First-principles data

LaRu2As2 (I4/mmm) / DFT-r2SCAN / N(E) within ~0.2 eV of EF: 0.486 states/eV per atom
AlB2-type tungsten diboride (P6/mmm) / BLYP / N(E) within ~0.2 eV of EF: 0.548 states/eV per atom
Mn3FePd3Ni (Imm2), -1.5% uniaxial strain along [100] / DFT-PBEsol (remark: not the ground state) / N(E) within ~0.2 eV of EF: 0.822 states/eV per atom / spin polarisation of the electronic states near the Fermi level: -56.55 % / maximum local spin moment: 3.613 μ_B / E_strain: 0.863 meV per atom / uniaxial stress (tension positive): -1.298 GPa
Cd5S2Se2Te (I4mm) / DFT-PBE / N(E) within ~0.2 eV of EF: 0.128 states/eV per atom
Hf2CSi (R-3m), pressurized to 4 GPa / DFT-PBE / N(E) within ~0.2 eV of EF: 0.339 states/eV per atom
Ru3Ir (Pmm2), (001) biaxial strain, ε = +1.5% / revTPSS / N(E) within ~0.2 eV of EF: 0.884 states/eV per atom
Ni2SeO (P4/mmm), pressurized to 2.5 GPa / WC / N(E) within ~0.2 eV of EF: 0.875 states/eV per atom / ⟨vF⟩: 4.477 10⁵ m/s / spin polarisation of the electronic states near the Fermi level: -7.51 % / maximum local spin moment: 0.538 μ_B
Ta2PdS6 (C2/m) / DFT (LDA) / N(E) within ~0.2 eV of EF: 0.148 states/eV per atom
Pt2CuAl6 (I4/mmm), (001) biaxial strain, ε = +1.5% / r2SCAN+SOC / N(E) within ~0.2 eV of EF: 0.346 states/eV per atom / mean in-plane stress σ∥ (positive = tensile): 2.582 GPa
Sr2HfNbO6 (P4/mmm), pressurized to 6 GPa / r2SCAN+D3(BJ)-ATM / N(E) within ~0.2 eV of EF: 0.216 states/eV per atom
HfMoN2 (Pmmn), lattice parameters set to HfZrN2 values / PBE+rVV10L / N(E) within ~0.2 eV of EF: 0.222 states/eV per atom
TiWN (Cm), -2.25% biaxial strain in the (001) plane, other dimensions held / LAK / N(E) within ~0.2 eV of EF: 0.302 states/eV per atom